A surface Si atom (bonded to H and 2 Si, and to C of the adsorbate; 1.4 Å below the adsorbate-free surface's top heavy atom) beside reacted acetylacetone (enol) (inserted into a surface Si-Si bond) on Si(100)(2×1) with 0.5 ML OH and 0.5 ML H paired on each dimer, with OH confined to one side of the row (coverage 0.85 per nm²) was studied in HSE06 ΔSCF on r2SCAN+rVV10 geometries (remark: other products may be lower), where its Si 2p3/2 core ionization energy (relative to the vacuum level of the surface with no adsorbate, calibrated using one experimental peak) equals 104.13 eV and its ΔBE(Si 2p3/2) vs. the substrate peak equals 0.44 eV.
A surface Si atom (bonded to H, Si and Ge, and to Si of the adsorbate; 0.1 Å above the adsorbate-free surface's top heavy atom) beside reacted SiCl2 (inserted into a surface Ge-Si bond) on Si₀.₅Ge₀.₅(100)-2×1 with 1 ML of H (one on every dimer atom) (coverage 0.82 per nm²) was studied in PBEsol ΔSCF on r2SCAN+rVV10 geometries (remark: its lab check passed, but had no case like this; one random arrangement of the alloy; other products may be lower), where its Si 2p3/2 core ionization energy (relative to the vacuum level of the surface with no adsorbate, calibrated using one experimental peak) equals 104.21 eV and its ΔBE(Si 2p3/2) vs. the substrate peak equals 0.13 eV.
A surface Si atom (bonded to 4 O, and to O of the adsorbate; 1.4 Å below the adsorbate-free surface's top heavy atom) beside intact adsorbed RuO4 on dehydrated a-SiO₂ (strained, exposed Si sites, 1.4 free OH nm⁻²) (coverage 0.69 per nm²) was studied in r2SCAN ΔSCF on r2SCAN+rVV10 geometries (remark: its lab check passed, but had no case like this; one small patch, and a learned potential made the glass; the surface is metastable, as it has a lower form), where its Si 2p3/2 core ionization energy (relative to the vacuum level of the surface with no adsorbate, calibrated using one experimental peak) equals 109.41 eV, its ΔBE(Si 2p3/2) vs. the substrate peak equals 0.60 eV, its Si 2p3/2 initial-state shift vs. the substrate line equals 0.92 eV and its final-state (screening) contribution to the Si 2p3/2 binding energy shift from the substrate line equals -0.32 eV.
Within RPBE ΔSCF on r2SCAN+rVV10 geometries, a surface Si atom (bonded to 4 Ni and Si, and to F of the adsorbate; 0.1 Å above the adsorbate-free surface's top heavy atom) beside reacted HF (split into F (on Si) and H (on Si)) on bare NiSi(010), in the setting Pnma, whose b is the shortest axis (coverage 0.89 per nm²) (remark: its lab check passed, but had no case like this; the thin slab distorts; the surface is metastable, as it has a lower form; other products may be lower) is found to have a Si 2p3/2 binding energy (referenced to the Fermi level, calibrated to one measured line) of 100.11 eV and a ΔBE(Si 2p3/2) vs. the substrate peak of 0.43 eV.
A Si atom (bonded to 3 Cl and Si) of intact adsorbed Si2Cl6 on β-Si3N4(0001) with 6.0 NH2 and 6.0 NH per nm² (coverage 0.67 per nm²) was studied in PBEsol ΔSCF on r2SCAN+rVV10 geometries (remark: its lab check passed, but had no case like this), where its Si 2p3/2 core ionization energy (relative to the vacuum level of the surface with no adsorbate, calibrated using one experimental peak) equals 106.53 eV and its ΔBE(Si 2p3/2) vs. the substrate peak equals 1.98 eV.
A surface Si atom (bonded to 3 Si and 4 Ti, and to Al of the adsorbate; 0.6 Å below the adsorbate-free surface's top heavy atom) beside intact adsorbed AlMe2(OiPr) on bare TiSi₂ (001) substrate (C54 phase) (coverage 0.64 per nm²) was studied in RPBE ΔSCF on r2SCAN+rVV10 geometries (remark: its lab check passed, but had no case like this; the thin slab distorts; the surface is metastable, as it has a lower form; a bond of the surface opens), where its Si 2p3/2 binding energy (referenced to the Fermi level, calibrated to one measured line) equals 99.05 eV and its ΔBE(Si 2p3/2) vs. the substrate peak equals -0.03 eV.
A surface Si atom (bonded to 3 Co and 2 Si, and to Al of the adsorbate; level with the adsorbate-free surface's top heavy atom; one of 3 alike) beside reacted AlEt3 (split into C2H5Al (on Co and Si) and 2 × C2H5 (on Si)) on Si-terminated bare CoSi₂(111) surface (outermost trilayer Si-Co-Si) (coverage 0.91 per nm²) was studied in r2SCAN ΔSCF on r2SCAN+rVV10 geometries (remark: its lab check passed, but had no case like this; other products may be lower), where its Si 2p3/2 binding energy (referenced to the Fermi level, calibrated to one measured line) equals 98.70 eV, its ΔBE(Si 2p3/2) vs. the substrate peak equals -0.69 eV, its Si 2p3/2 initial-state shift vs. the substrate line equals -0.50 eV and its final-state (screening) contribution to the Si 2p3/2 binding energy shift from the substrate line equals -0.19 eV.
A Si atom (bonded to 3 C and Cl) of intact adsorbed SiMe3Cl on clean Co(0001) (coverage 1.19 per nm²) was studied in RPBE ΔSCF on r2SCAN+rVV10 geometries (remark: its lab check passed, but had no case like this; at best metastable, as a reacted form is lower; the hole is probably overscreened in this small cell), where its Si 2p3/2 binding energy (referenced to the Fermi level, calibrated to one measured line) equals 101.33 eV.
A Si atom (in H9NSi3; bonded to 3 H and N) of reacted trisilylamine (rearranged) on clean (100)-oriented TiN surface (coverage 0.86 per nm²) was studied in PBEsol ΔSCF on r2SCAN+rVV10 geometries (remark: its lab check passed, but had no case like this; other products may be lower), where its Si 2p3/2 binding energy (referenced to the Fermi level, calibrated to one measured line) equals 101.69 eV.
A Si atom (bonded to N and 3 C) of intact adsorbed SiMe3(NMe2) on clean Mo(110) (coverage 0.89 per nm²) was studied in r2SCAN ΔSCF on r2SCAN+rVV10 geometries (remark: its lab check passed, but had no case like this; at best metastable, as a reacted form is lower; the hole is probably overscreened in this small cell), where its Si 2p3/2 binding energy (referenced to the Fermi level, calibrated to one measured line) equals 101.46 eV.
A Si atom (in H2ISi; bonded to 2 H and I, and to O of the surface) of reacted SiH2I2 (split into H2ISi (on O) and I (on Zn)) on bare amorphous InGaZnO4 (coverage 0.86 per nm²) was studied in r2SCAN ΔSCF on r2SCAN+rVV10 geometries (remark: its lab check passed, but had no case like this; one small patch, and a learned potential made the glass; other products may be lower), where its Si 2p3/2 core ionization energy (relative to the vacuum level of the surface with no adsorbate, calibrated using one experimental peak) equals 107.34 eV.
Within r2SCAN ΔSCF on r2SCAN+rVV10 geometries, a Si atom (in H3NSi3; bonded to H and N, and to 2 Ir of the surface; one of 2 alike) of reacted trisilylamine (split into H3NSi3 (on Ir) and 6 × H (on Ir)) on clean Ir(111) (coverage 0.98 per nm²) (remark: its lab check passed, but had no case like this; other products may be lower) is found to have a Si 2p3/2 binding energy (referenced to the Fermi level, calibrated to one measured line) of 100.19 eV.